Q: What does r2SCAN give for LaYTiO5 (space group P21/c)?
A: The mass per unit volume is 5.90 g/cm3, the decomposition energy (negative if stable) is 80 meV/atom and the E_coh is 7.00 eV atom⁻¹.